DFT results

(010)-oriented NiTaP surface [Pnma], 5.3 Å film
functional: TM
remark: doubtful: it includes the strain energy of another functional's geometry
surface formation energy: 2.70 J m⁻²

(110)-oriented ordered Ba0.5Sr0.5 surface [I41/amd], 10.1 Å film
functional: hybrid DFT (HSE06)
remark: doubtful: it includes the strain energy of another functional's geometry
surface formation energy: 0.32 J m⁻²

Cs2Zn2STe2 [C2/m], (110) surface, 8.2 Å film
functional: DFT (LDA)
remark: doubtful: it includes the strain energy of another functional's geometry
surface formation energy: 0.28 J m⁻²

Ti2TaSn [P4/mmm], (110) surface, 4.8 Å film
functional: DFT-PBEsol
surface formation energy: 1.80 J m⁻²

(100)-oriented InPd2Ti2 surface [P4/mbm], 7.4 Å film
functional: hybrid DFT (HSE06)
remark: doubtful: it includes the strain energy of another functional's geometry
surface formation energy: 1.83 J m⁻²

(100)-oriented Rb2HOBr surface [P21/m], 13.1 Å film
functional: PBEsol+D3(BJ)
remark: doubtful: it includes the strain energy of another functional's geometry
surface formation energy: 0.30 J m⁻²

(010)-oriented Ni4La3Si2 surface [C2/m], 8.0 Å film
functional: DFT (r2SCAN)
surface formation energy: 1.42 J m⁻²

TiMnIrZn [F-43m], (110) surface, 6.3 Å film
functional: MACE-MPA-0 (machine-learned potential)
surface formation energy: 1.85 J m⁻²

(10-11)-oriented Ni2Co3 surface [R-3m], 6.3 Å film
functional: MEAM (force field)
surface formation energy: 2.04 J m⁻²

Ag7Cu2 [C2/m], (100) surface, 13.0 Å film
functional: PET-MAD-S 1.6 (machine-learned potential)
surface formation energy: 1.30 J m⁻²

(010)-oriented Zn2Cu4Y3 surface [C2/m], 6.4 Å film
functional: DFT (r2SCAN)
surface formation energy: 1.39 J m⁻²

(010)-oriented AuScBaSe3 surface [P21/m], 4.1 Å film
functional: hybrid DFT (HSE06)
surface formation energy: 0.34 J m⁻²

(100)-oriented Zn2AuMg surface [I4/mmm], 8.1 Å film
functional: PET-MAD-S 1.6 (machine-learned potential)
surface formation energy: 1.11 J m⁻²

NbW8 [I4/mmm], (100) surface, 9.5 Å film
functional: PET-OMat-S (machine-learned potential)
surface formation energy: 3.93 J m⁻²

Pb2CdSnSe4 [R3m], (11-20) surface, 10.5 Å film
functional: SG4
remark: doubtful: it includes the strain energy of another functional's geometry
surface formation energy: 0.39 J m⁻²

(100)-oriented Zn9CaSr2 surface [C2/m], 4.5 Å film
functional: DFT-PBEsol
surface formation energy: 0.77 J m⁻²

(111)-oriented Ir6Sc2B surface [Fm-3m], 9.2 Å film
functional: DFT-PBEsol
surface formation energy: 2.71 J m⁻²

(100)-oriented Ag5SrSe4 surface [Immm], 6.3 Å film
functional: hybrid DFT (HSE06)
remark: doubtful: it includes the strain energy of another functional's geometry
surface formation energy: 0.38 J m⁻²

(11-20)-oriented BiAuSr surface [P-6m2], 7.2 Å film
functional: r2SCAN+D3(BJ)-ATM
surface formation energy: 0.72 J m⁻²

(100)-oriented Ag2MgGeO4 surface [I-4], 5.0 Å film
functional: DFT (LDA)
remark: doubtful: it includes the strain energy of another functional's geometry
surface formation energy: 0.95 J m⁻²

(100)-oriented CoTiGe surface [Pnma], 9.2 Å film
functional: hybrid DFT (HSE06)
remark: doubtful: it includes the strain energy of another functional's geometry
surface formation energy: 2.12 J m⁻²

(110)-oriented Mo5W4 surface [I4/mmm], 20.0 Å film
functional: DFT (LDA)
remark: doubtful: it includes the strain energy of another functional's geometry
surface formation energy: 3.37 J m⁻²

V [Pm-3n], (001) surface, 8.9 Å film
functional: DFT (r2SCAN)
surface formation energy: 2.85 J m⁻²
experiment: V (bcc, Im-3m): mean surface energy 2.5 J/m²

(001)-oriented HgKS surface [C2/m], 14.2 Å film
functional: DFT-PBEsol
surface formation energy: 0.17 J m⁻²

(11-20)-oriented PdSe surface [R3m], 21.2 Å film
functional: DFT (LDA)
remark: doubtful: it includes the strain energy of another functional's geometry
surface formation energy: 0.73 J m⁻²

(110)-oriented Sc5As4Se surface [I4/m], 12.1 Å film
functional: DFT (LDA)
remark: doubtful: it includes the strain energy of another functional's geometry
surface formation energy: 1.37 J m⁻²

(010)-oriented SnSi6C surface [Cm], 9.1 Å film
functional: rev-vdW-DF2
remark: doubtful: it includes the strain energy of another functional's geometry
surface formation energy: 1.11 J m⁻²

(11-20)-oriented 4H-Ag surface, 4.3 Å film
functional: r2SCAN+D3(BJ)
surface formation energy: 1.42 J m⁻²
experiment: Ag (Fm-3m): mean surface energy 1.14 J/m² (crystal-vapour)

Nb5WMn4 [P4/mmm], (110) surface, 8.7 Å film
functional: hybrid DFT (HSE06)
remark: doubtful: it includes the strain energy of another functional's geometry
surface formation energy: 1.22 J m⁻²

(010)-oriented SnRhTe surface [P21/c], 9.9 Å film
functional: DFT-PBEsol
surface formation energy: 1.16 J m⁻²

(11-20)-oriented AgAuPdLa surface [R3m], 6.9 Å film
functional: hybrid DFT (HSE06)
remark: doubtful: it includes the strain energy of another functional's geometry
surface formation energy: 0.94 J m⁻²

(100)-oriented Ga2Rh2Y surface [P4/nmm], 6.3 Å film
functional: DFT (LDA)
remark: doubtful: it includes the strain energy of another functional's geometry
surface formation energy: 1.77 J m⁻²